Calculated properties

| Crystal | Symmetry | System | Functional | Atomic volume [Å3/atom] |
|---|---|---|---|---|
| tetragonal SrCuMnGe₂ | I-4m2 | +1% uniaxial strain along [001] | MACE-MPA-0 (machine-learned potential) | 20 |
| InAlWO6 | P-31c | - | PBEsol | 11 |